DFT results

According to r2SCAN+U, with Tb³⁺ and U = 5 eV, rhombohedral Tb12P3Se10 (R3, no. 146) (U: 5, valence: 3) has an electronic band gap from Hubbard-corrected r2SCAN with 4f states included of 0.00 eV.

According to DFT-r2SCAN, Be6Ge2SiO12 (P-1) has an αV/3 at room temperature (r2SCAN, full QHA) of 3.1 10⁻⁶/K, an absolute ratio of negative- to positive-Grüneisen mode contributions to thermal expansion at room temperature, calculated with r²SCAN of 6 % and a r2SCAN lattice thermal conductivity to linear CTE ratio κL/α at room temperature of 10.90 MW/m.

At the DFT-HSE06 level, cubic Cs4HgGa12Sb6P4 (I-43m, no. 217) shows a cell volume per atom of 26 Å³ per atom.

At the DFT-HSE06 level, rhombohedral Li3Ti4NbO12 (R3, no. 146) (temperature: 300) shows a lattice thermal conductivity along the most conductive direction at room temperature from the Boltzmann transport equation with HSE06 of 2.01 W/(m K), a mean lattice contribution to the thermal conductivity at room temperature with all elements monoisotopic (Boltzmann equation, HSE06) of 1.93 W/(m K), a fractional four-phonon scattering rate Γ4/Γ_tot of heat-carrying phonons at room temperature from the HSE06 Boltzmann transport equation (BTE) of 19.2 %, a cutoff MFP giving half of the total lattice thermal conductivity at room temperature by the BTE with the HSE06 hybrid functional of 9.7 nm, an a-axis lattice thermal conductivity at room temperature (BTE, HSE06) of 1.89 W/(m K) and a phononic thermal conductivity κph parallel to the crystallographic b axis at room temperature from the BTE at the HSE06 level of 1.89 W/(m K).

At the Meep, on r2SCAN level, monoclinic BiAsO (P21/m, no. 11) shows an extinction ratio of the wire-grid polariser at a wavelength of 365 nm of 35.9 dB and a 365 nm transmittance as a wire-grid polarizer of 64 %.

According to DFT-r2SCAN, monoclinic SnB12Cl12 (Cm, no. 8) has a total magnetic moment per atom of 0.0 μB/atom.

At the DFT-r2SCAN level, trigonal ZnBe2Se3 (P3m1, no. 156) shows an ε_elec from r2SCAN of 5.83.

According to r2SCAN+rVV10, tetragonal LiZr2RhIrCuSn2 (P-4m2, no. 115) (remark: with spin-orbit coupling) has an E_compound − E_competing phases of 51 meV/atom.